HSE06 on r²SCAN geometries run on amorphous Ga-Zn oxide (Ga:Zn = 5:1), O atom (bonded to 2 Ga and 2 Zn; to 2 Ga and 1 Zn without the defect; 2.39 Å from the defect) at interstitial H (charge -1; as H on metal; nearest metals Ga at 1.5 Å, Ga at 2.4 Å, Ga at 2.6 Å, Ga at 3.0 Å and Ga at 3.1 Å) (remark: such values missed their lab check; a learned potential made the glass; usually not the lowest form at this charge) finished: quadrupole coupling C_Q of ¹⁷O = -4.15 MHz
r²SCAN run on near-interfacial C_i defect in the SiO₂-on-4H-SiC(112̄0) structure, 2.5 Å into the amorphous SiO2 from interface 2, bonded to 2 O + 1 Si at charge +2, bonded to 2 O + 1 Si at charge -2 (remark: one site in one model; one charge is only metastable; includes a wider rearrangement of the stack; its rebonding leaves an atom further out short of a bond; the same calculation in HSE06 missed its lab check) finished: transition level above valence band of 4H-SiC (-1/-2) = 2.75 eV
PBEsol run on α-cristobalite SiO₂(101) surface with 4.9 single silanol groups per nm², band of the Si-O stretch of O bonded to Mg and Si (one mode per cell) at the reacting site after the step Mg-O-H* + Hf(NMe2)4 → Mg-O-Hf(NMe2)3* + HNMe2 (earlier: MgCp2 binds at O-H and loses Cp as CpH, then H2O replaces the grafted group's Cp with OH, releasing CpH), 1.6 nm² cell (remark: not checked against measurements; the product may have lower forms; rough, from few k-points) finished: infrared intensity (per cell, summed over both in-plane directions) = 160 km/mol
PBEsol on HSE06 geometries run on ordered Hf₀.₅Zr₀.₅O₂ (Pc, monoclinic), Si-Si pair (SiHf–SiHf), polar orthorhombic phase, Hf and Zr in alternate (001) planes, charge +1, spin 1/2, about C1 symmetry, nucleus: Zr with 7 O at 2.05 to 2.66 Å, 2.66 Å from the atom with the most spin (remark: a lower, rearranged state exists) finished: quadrupole coupling eQVzz/h of ⁹¹Zr = -55.0 MHz, net spin on the atom (in its Voronoi cell) = -0.003 electrons
ωB97M-V/SMD//B3LYP-D4 run on the aqueous cleavage of the Ge-Si bond of Ge(SiH3)2F-SiH3 (a cluster model of SiGe) by OH⁻, 3 further explicit waters, etchant at 1 mol/L, associative path (remark: this method missed its lab check; ωB97M-V's barriers for Ge and SiGe are far above those from measured etch rates) finished: continuum solvation part of the Gibbs energy barrier at 25 °C = 20.2 kJ/mol, zero-point part of the Gibbs energy barrier at 25 °C = -15.1 kJ/mol
RPBE on rescaled rev-vdW-DF2 geometries run on Ag-for-Si substitution at one site in the top plane of the Si-terminated C49-TiSi₂(021) surface, axes a < c < b (remark: the same calculation in rev-vdW-DF2 missed its lab check on pure metals; the real surface would probably be partly covered by its own adatoms) finished: substitution energy (Ag taken from solid Ag, Si returned to solid Si) = 0.30 eV, segregation energy (from the like site 5.4 Å deep, negative if this site is favored) = -1.37 eV
HSE06 ΔSCF on r²SCAN geometries run on 4H-SiC, Mg-P pair (MgSi–PSi), 4H polytype, charge -1, on the Si site with 4 C at 1.88 to 1.89 Å, atom: P with 4 C at 1.73 to 1.84 Å, part of the defect (remark: such values missed their lab check, which had only other elements) finished: core-level P 2p binding-energy shift (relative to P on Si's site at charge +1) = -0.97 eV
DD-PBE0 on HSE06 geometries run on wurtzite AlN, Li-vacancy pair (LiAl–VN), charge 0, spin 1/2, about Cs symmetry, nucleus: Al with 4 N at 1.86 to 1.91 Å, 3.0 Å from the atom with the most spin, mean of 2 alike (remark: rough, as it's sensitive to the k-mesh; the isotropic part lacks core polarization) finished: isotropic ²⁷Al hyperfine coupling a = 10.9 MHz, axial ²⁷Al hyperfine coupling b (A∥ = a + 2b) = 0.82 MHz
LDA on r²SCAN+rVV10 geometries run on w-GaN(0001) capacitor with VO₂-terminated SrVO₃(001) electrodes under short-circuit boundary conditions, 8 cation planes thick, cubic perovskite SrVO3 strained to fit the film, abrupt single-domain model (remark: the same calculation in r2SCAN+rVV10 missed its lab check; an electrode reconstructed; sensitive to spin; a band edge is near the Fermi level in r2SCAN+rVV10, so carriers may spill into the film; includes any change in the interface's bonding) finished: change in the electron barrier on polarization switching (pointing away from the electrode minus toward it) = 1.47 eV
RPBE at r²SCAN's lattice run on cubic MgO (Fm3̄m, cubic), B-B pair (BMg–BMg), charge -1, C2v symmetry, local vibrational mode: the 3rd highest of 5, shared by the defect's B and B (remark: its lab check passed, but had no case like this) finished: harmonic wavenumber = 918 cm-1
r²SCAN run on rhombohedral perovskite LaAlO₃, Sr on the La site (SrLa), charge -1 (remark: such values missed their lab check) finished: initial-state O 1s binding-energy shift from the perfect crystal (mean over 3 atoms 2.6 Å from the defect's centre) = -0.30 eV, initial-state O 1s binding-energy shift from the perfect crystal (mean over 6 atoms 2.7 Å from the defect's centre) = -0.20 eV, initial-state O 1s binding-energy shift from the perfect crystal (mean over 3 atoms 2.9 Å from the defect's centre) = -0.14 eV
ωB97X-D3(BJ) run on the gas-phase abstraction SiH2Cl2 + Br → SiHCl2 + HBr finished: activation entropy at 298 K and 1 bar (from separated reactants, doublet path) = -78.4 J/(mol K), zero-point contribution to the activation enthalpy (from separated reactants, doublet path) = -7.3 kJ/mol
B3LYP-D4/C-PCM run on scission of the B–O bond in the borosilicate glass model cluster B(OH)₂-OSi(OH)₃ by aqueous HF₂⁻, 2 further explicit waters, etchant at 1 mol/L, associative path (remark: this method missed its lab check) finished: Gibbs energy rise at 25 °C (between the two points that set ωB97M-V's barrier) = 40.1 kJ/mol
LDA run on Ruddlesden-Popper Sr4Sn3O10, stress-free, space group P21/c, the ideal Ruddlesden-Popper cell's axes a ≤ b, single domain at 0 K and fixed strain (remark: the Ruddlesden-Popper cell can't hold tilts that may lower it) finished: lowest principal static permittivity = 13.7, middle principal static permittivity = 14.7, highest principal static permittivity = 18.6
rev-vdW-DF2 run on Ir(CO)/IrSi(011) (b < a < c setting, Si-terminated) with 15.3 Si/nm² preadsorbed, 1.57 nm² cell (remark: the surface itself rearranges; the layer rearranges into a lower form than its reference; an adsorbed state may be short-lived; the layer is metastable) finished: net Bader charge on the adsorbate = -1.18 e, work function change on adsorption = 0.14 eV, highest harmonic wavenumber of the adsorbate = 1985 cm-1
PBEsol at r²SCAN's lattice run on fluorite CaF₂, vacancy-F pair (V_Ca–Fᵢ), charge -1, C3v symmetry (remark: the structure may be metastable in r2SCAN) finished: bond length F-F (at the defect) = 1.416 Å
r²SCAN+rVV10 run on La,Mo-codoped polar orthorhombic Hf₀.₅Zr₀.₅O₂ (Pca2₁) with 12.5% La and 6.25% Mo on the cation sites, stress-free, one quasi-random Hf13Zr13La4Mo2O64 cell, uniform polarization reversal through the tetragonal structure (remark: not checked against measurements) finished: energy of the reversed state relative to the start, with the dopants left in place = -3.4 meV per formula unit, spontaneous polarization (half the charge switched along c) = 40.1 μC/cm²
HSE06 ΔSCF on r²SCAN+rVV10 geometries run on ZrO₂(1̄11) (monoclinic, hydroxylated, bridging OH at 4.5 nm⁻²), C atom (bonded to 4 C) of intact adsorbed tBuCOOH, coverage 0.75 per nm² (remark: its lab check passed, but had no case like this; at best metastable, as a reacted form is lower) finished: core-level C 1s binding energy (from the vacuum level of the adsorbate-free surface, calibrated to one measured line) = 290.73 eV
r²SCAN+rVV10 run on bilayer of GaSe-type Ga2SSe (Se-Ga-Ga-S from the bottom) on ZrS2 in AbC BccB stacking, sites lettered from the bottom, anions in capitals, strained to a common lattice (remark: not checked against measurements) finished: valence band maximum relative to the vacuum above (at 0.21 of the way from Γ to K) = -6.285 eV, share of the valence band maximum on layer 1 from the bottom = 8 %, share of the valence band maximum on layer 2 from the bottom = 92 %, conduction band minimum relative to the vacuum above (at M) = -5.466 eV, share of the conduction band minimum on layer 1 from the bottom = 99 %, share of the conduction band minimum on layer 2 from the bottom = 1 %
ωB97M-V//ωB97X-D3(BJ) run on vapor-phase ligand metathesis of Ga(C₂H₅)₂F with Zn(C₂H₅)₂ giving Ga(C₂H₅)₃ and Zn(C₂H₅)F (remark: not checked against measurements) finished: reaction enthalpy at 298 K = 13.6 kJ/mol, Gibbs energy of reaction at 100 °C and 1 bar = 17.3 kJ/mol, Gibbs energy of reaction at 200 °C and 1 bar = 18.3 kJ/mol, Gibbs energy of reaction at 300 °C and 1 bar = 19.2 kJ/mol, Gibbs energy of reaction at 400 °C and 1 bar = 20.2 kJ/mol
LAK on r²SCAN geometries run on amorphous Ga-Zn-O with Ga:Zn = 1:2, Ga atom (neighbours O at 1.82, 1.88 and 1.88 Å; nearest metal Zn at 2.74 Å; 1.73 Å from the defect) with the most spin in its sphere at an O vacancy holding one H (charge 0; as H on metal; the missing O was bonded to 1 Ga and 2 Zn; nearest metals Zn at 1.2 Å, Ga at 1.7 Å, Zn at 2.5 Å, Zn at 3.3 Å and Ga at 3.4 Å) (remark: not checked against measurements; a learned potential made the glass; it may ionize in a larger cell; the isotropic part lacks core polarization; this form is never the stable one in HSE06) finished: isotropic ⁶⁹Ga hyperfine coupling = 1960 MHz, principal ⁶⁹Ga hyperfine value (smallest in size) = 1894 MHz, principal ⁶⁹Ga hyperfine value (middle in size) = 1897 MHz, principal ⁶⁹Ga hyperfine value (largest in size) = 2089 MHz
r²SCAN run on orthorhombic NiSi (Pnma, orthorhombic), La on the Si site (LaSi) (remark: not checked against measurements; may not be converged with the cell's size) finished: solution energy (against bulk La and bulk Si) = 2.66 eV
r²SCAN+rVV10 run on rutile-structured SnO₂(110) after surface fluorination to 9.3 F/nm², ligand transfer F* + Hacac → acac* + HF, which hands acac to a top Sn atom (originally bonded to 5 O and 1 F), 1.29 nm² cell (remark: not checked against measurements; its electronic state is in doubt; sensitive to the slab's thickness; the product has a lower form) finished: reaction energy (from the separated reactants to the separated products) = 0.43 eV
PBEsol run on Sn/Hf(0001) (single adatom) (remark: the same calculation in r2SCAN+rVV10 missed its lab check on barriers) finished: hopping diffusion barrier in the easiest direction = 0.167 eV